Simulation summary

Crystal, Space group, Case, Method, Remark, Result
dissociation of gaseous NbO2Br⁺ into NbO2 and Br⁺, -, -, ωB97M-V//ωB97X-D3(BJ), not checked against measurements, D(0 K) 5.11 eV
a Si dangling bond (backed by three N) near the interface of Si3N4 on the polar faces of Al0.25Ga0.75N, -, "1.0 Å into the amorphous Si3N4 from interface 2, the N face, (000-1), of Al0.25Ga0.75N against Si3N4, Fermi level at the VBM of Al0.25Ga0.75N, against H2 molecules", HISS, one site in one model; not checked against measurements, formation energy of the charge state +1 defect from the hydrogen-passivated site -1.81 eV; formation energy of the charge state 0 defect from the hydrogen-passivated site 1.77 eV; formation energy of the charge state -1 defect from the hydrogen-passivated site 5.79 eV
amorphous InGaZnO4 surface bearing 6.9 OH groups per nm², -, "reaction O-H* + O-Mg(C5H5)* → (O)2Mg* + CpH (later ligand exchange; following O-H* + MgCp2 → O-Mg(C5H5)* + CpH; the grafted Mg is bonded to one O and one OH of the surface), slab model with a 1.16 nm² lateral cell", RPBE//r2SCAN+rVV10, r2SCAN+rVV10 missed its lab check on barriers; may be largely strain; one patch of a glass that a learned potential made, activation barrier 0.61 eV; ΔE‡_rev (adsorbed products) 0.35 eV; overall energy barrier including desorption (largest rise from any state to a later one) 0.66 eV
"Pca2₁ ZrO2 with 3.12% Pb on cation sites, compensated by vacancies on 1.56% of O sites", -, "zero external stress, single Zr31PbO63 SQS cell, concerted ferroelectric switching via tetragonal geometry", DFT-r2SCAN, the same calculation in r2SCAN+rVV10 missed its lab check; real films switch at far lower fields, "forward-switching intrinsic E_c, from the steepest gradient of the energy–polarization path 9.0 MV/cm; E_c,int from the path's maximum slope, backward direction 3.0 MV/cm"
a-Si3N4 with 4.3 NH2/nm² and 4.3 NH/nm², -, "reaction [C4H6O2]H* + RuO4 → [C4H6O2]ORuO2(OH)* at a full inhibitor layer of butanoic acid (bound by nPrCOOH + NH2* → C4H7O2* + NH3; 4.3 per nm²), 1.16 nm² of surface per supercell", HSE06-D3(BJ)//r2SCAN+rVV10, not checked against measurements; its edge-sharing tetrahedra may be unusually reactive; one patch of a glass that a learned potential made; the slab has a lower form, "reaction energy before product desorption, relative to the separated reactants -2.05 eV"
one Ru interstitial in carbon-doped oxide (SiCOH) with a methyl-to-Si ratio of 1/3, -, "q = +2, midgap Fermi level, mean over the most stable site in each supercell", PBEsol on r2SCAN geometries, not checked against measurements; the glass is a bond-switching model; this method may prefer other sites, solution energy referenced to bulk Ru 7.49 eV; formation energy with μ_Ru set to the energy of an isolated Ru atom -0.28 eV
the gas-phase dissociation Mg(NHMe)2⁺ → Mg(NHMe)⁺ + NHMe, -, -, ωB97M-V//ωB97X-D3(BJ), not checked against measurements, D(0 K) 2.45 eV
"Si,C-codoped wurtzite Al0.67Sc0.33N with 8.33% of the cation sites occupied by Si and 8.33% of the anion sites by C", -, "zero pressure, one Al28Sc16Si4C4N44 SQS, single-domain state", DFT (LDA), not checked against measurements, elastic stiffness coefficient c11 (Voigt notation) 313 GPa; elastic stiffness coefficient c12 (Voigt notation) 165 GPa; elastic stiffness coefficient c13 (Voigt notation) 138 GPa; elastic stiffness coefficient c33 (Voigt notation) 194 GPa; elastic stiffness coefficient c44 (Voigt notation) 107 GPa
gas-phase reaction Si(nPr)4 → Si(nPr)3 + nPr, -, -, PBE0-D3(BJ), -, Si-C internuclear distance to the outgoing ligand in the undissociated reactant 1.884 Å; total Wiberg-Mayer bond index to the leaving ligand 0.88; inverse compliance constant of the breaking bond 272 N/m; Bader fragment charge of the leaving ligand before dissociation -0.71 e; vertical electronic dissociation energy (unrelaxed fragments) 406 kJ/mol
diamond cubic Si, -, "indium-gold pair (In_Si–Au_Si), net magnetization 1 μB (q = -1), 0 μB (q = -2)", r2SCAN + one-dimensional multiphonon theory with HSE06 coupling, "one charge would lose its carrier to a band; from an extrapolated curve; such values missed their lab check badly, and real capture can be far faster", "direct multiphonon electron capture cross-section at 300 K, charge state -1 5.7e-20 cm²"
tetragonal MoSi2, "I4/mmm, tetragonal", "free-standing 1.26 nm diameter [100] nanowire, 30 atoms per unit cell, composition Mo10Si20", PBEsol on rescaled r2SCAN geometries, this method missed its lab check on elements' work functions, workfunction ϕ 4.65 eV
Si dangling bond back-bonded to three Si atoms near the interface of a Si(001)/SiO2/HfO2 stack, -, "0.6 Å into the Si from interface 4, the lower (001) face of Si against SiO2, total charge 0, reaction: Si• + H2 → Si-H + H", DFT-r2SCAN, "one path at one site in one model; the released atom ends up bonded, not free; an end point may not be fully relaxed; the path dips below its end; the same calculation in HSE06 missed its lab check", total-energy change from initial to final state 0.32 eV
amorphous In-Ga oxide (In:Ga = 1:2), -, "Ga atom (bonded to 4 O; 3.91 Å from the defect) at interstitial H (charge -1; as H on metal; nearest metals In at 1.9 Å, In at 1.9 Å, Ga at 2.7 Å, Ga at 2.8 Å and Ga at 3.3 Å)", LAK on r2SCAN geometries, such values missed their lab check; a learned potential made the glass; usually not the lowest form at this charge, gallium-71 quadrupolar coupling C_Q 13.6 MHz
the reaction CHCHCHCHCHO* → CHCCHCHCHO* + H* on Mo(110), -, -, rev-vdW-DF2, not checked against measurements, ΔE_rxn (species adsorbed separately) -0.69 eV
"Hf0.5Zr0.5O2:(Gd,Nb) in the polar Pca2₁ phase, on 12.5% and 12.5% of cation sites respectively", -, "zero external stress, one special quasi-random Hf12Zr12Gd4Nb4O64 cell, domain-wall-free switching with interchange of the spacer and polar layers", DFT (LDA), the same calculation in r2SCAN+rVV10 missed its lab check; real films switch at far lower fields, "forward-switching intrinsic E_c, from the steepest gradient of the energy–polarization path 8.3 MV/cm; E_c,int from the path's maximum slope, backward direction 11.1 MV/cm"
orthorhombic Y3Ru, "Pnma, orthorhombic", "geometry optimized at the r²SCAN level, axis convention c < a < b", PBEsol + Boltzmann transport with a constant mean free path, the same calculation in r2SCAN missed its lab check, "295 K ordinary Hall coeff. (low field, B along a, − for electrons, + for holes) -4.35 ×10⁻¹⁰ m³/C; initial slope dρ_H/dB of the ordinary Hall resistivity for B ∥ b at 295 K (negative if electron-like) -8.20 ×10⁻¹⁰ m³/C; ordinary Hall resistivity per unit field ρ_H/B at 295 K for weak B along c (negative for electron-like conduction) 2.94 ×10⁻¹⁰ m³/C; direction-averaged ordinary low-field Hall coefficient R_H at 295 K (negative for electrons) -3.20 ×10⁻¹⁰ m³/C"
Si substitutional at the Mo site of freestanding single-layer MoSi2N4, -, -, rev-vdW-DF2, such values missed their lab check, ε(+1/0) − E_v -0.12 eV; E_c − ε(+1/0) 1.89 eV; CTL (+1/0) w.r.t. vacuum -5.70 eV; ε(0/−1) − E_v 0.57 eV; E_c − ε(0/−1) 1.19 eV; CTL (0/-1) w.r.t. vacuum -5.01 eV
a free-standing (011) film of 8 cation layers cut from monoclinic (P21/c) ZrO2, -, with 1 NH3 taken up on each face per 38 Å² cell, r2SCAN+rVV10, not checked against measurements, "tensile surface stress along the 5.13 Å in-plane lattice vector (compression negative) -2.49 N/m; τ_⊥ (surface stress normal to the 5.13 Å cell edge, tension positive) 1.64 N/m; surface shear stress magnitude along the 5.13 Å cell vector 0.02 N/m"
La-doped rutile TiO2 with 2 La replacing Ti and 1 O vacancy per 8 formula units, -, "lowest-energy config. found, (101) film strained to match SnO2, s.g. P1, ideal rutile axes, monodomain, 0 K, const. strain", DFT-PBEsol, the same calculation in r2SCAN+rVV10 missed its lab check; the rutile cell is probably only metastable; the rutile cell is partly reconstructed; for one orientation of the dopants; undoped rutile TiO2 comes out much too soft, "large-signal out-of-plane permittivity over ±1 MV/cm 30.5; induced out-of-plane polarisation at a field of 1 MV/cm, in the stiffer sense 2.60 μC/cm2; volumetric energy storage density (ESD) at 1 MV/cm across the film thickness in the stiffer bias polarity 1.30 J/cm³"
W, Im-3m, "free-standing 0.62 nm diameter [100] nanowire, 6 atoms per repeat, 300 K, current along the wire", PBEsol on rescaled r2SCAN geometries, not checked against measurements; very sensitive to the Fermi level, ballistic Landauer conductance at μ − E_F = -0.2 eV 9.08 G₀; ballistic Landauer conductance at μ − E_F = -0.1 eV 9.22 G₀; ballistic Landauer conductance at μ − E_F = +0.1 eV 1.66 G₀; ballistic Landauer conductance at μ − E_F = +0.2 eV 3.17 G₀
bare TiN(100), -, "C atom (bonded to 3 H and C) of intact adsorbed MeCHO, coverage 0.86 per nm²", PBEsol ΔSCF on r2SCAN+rVV10 geometries, not checked against measurements; the hole is probably overscreened in this small cell, "core-level C 1s binding-energy shift (relative to C bonded to 3 H and C in gaseous MeCHO, after adding the adsorbate-free surface's work function) -3.69 eV"
gaseous HfCl3(OMe)⁺, -, "doublet, cation of: trichloro(methoxo)hafnium", ωB97X-D3(BJ), -, ZPVE 1.129 eV
mercury–lead neutral-atom pair in isolation, -, "lowest-energy electronic solution found, head-on encounter, energy as E_CM", scalar-relativistic Hartree-Fock, not checked against measurements, distance of closest approach at 300 eV 1.078 Å; distance of closest approach at 1000 eV 0.815 Å; distance of closest approach at 3000 eV 0.609 Å
Ni substituting for Si at the asymmetric 104° grain boundary (2 -3 5)/(-1 0 -1) in MnP-type NiSi, -, "most stable configuration found, antisite areal density 6.33 nm⁻²", r2SCAN + Landauer transport, this method missed its lab check on pure metals' clean boundaries; includes any change in the boundary's own structure; may depend on the cell's size; may not be converged, additional specific resistance due to the solute 0.78 fΩ m²